Calculated properties

Calculations on the gas-phase dissociation CHF2Br → CHF2 + Br with ωB97M-V//ωB97X-D3(BJ) (remark: not checked against measurements) yield a BDE at 0 K of 2.92 eV. With DFT-r2SCAN, we obtain for near-interface oxygen vacancy in a-SiO2/a-InGaZnO4 (3.1 Å into the amorphous InGaZnO4 from interface 2, total charge +2, reaction: H in the O vacancy + H on a nearby anion → the vacancy + H2) (remark: one path at one site in one model; the H2 is bound to the site; the reactants have a lower arrangement; not checked against measurements) an activation energy of the forward reaction of 0.95 eV.